Simulation summary

Crystal & Space group & Method & Plasma frequency ω$_{p}$ [eV] & rms band velocity at the Fermi level [×10⁵ m/s] & ρ$_{0λ}$ product [×10⁻¹⁶ Ω m²] & Plasma frequency along the direction where it is lowest [eV] & Maximum plasma frequency [eV] & ρ$_{0λ}$ along the best axis [×10⁻¹⁶ Ω m²] \\
\hline
SrAu$_{2}$In$_{2}$ & P4/nmm, tetragonal & r2SCAN & 5.07 & 7.67 & 15.2 & 3.71 & 5.63 & 12.1 \\